Computed values

Calculations on SiH4 on Si-CH3-terminated α-cristobalite SiO2(101) (4.9 Si-CH3 per nm²) (coverage 0.61 per nm², intact) with r²SCAN+rVV10 yield a substrate deformation energy E_def,sub of 0.01 eV, a ΔE_def of the adsorbate of 0.00 eV, an E_int between the deformed adsorbate and surface of -0.17 eV, a nonlocal dispersion contribution to the adsorption energy of -0.13 eV, a zero-point energy change upon adsorption (ΔZPE) of 0.04 eV and a highest harmonic wavenumber of the adsorbate of 2245 1/cm.

Calculations on NH3 on NH2/H-terminated Si(100)-(2×1), one of each per dimer, with the NH2 groups all on one side of the dimer row (coverage 0.85 per nm², intact) with r²SCAN+rVV10 yield a substrate deformation energy E_def,sub of 0.04 eV, a ΔE_def of the adsorbate of 0.00 eV, an E_int between the deformed adsorbate and surface of -0.45 eV, a nonlocal dispersion contribution to the adsorption energy of -0.09 eV, a zero-point energy change upon adsorption (ΔZPE) of 0.07 eV and a highest harmonic wavenumber of the adsorbate of 3587 1/cm.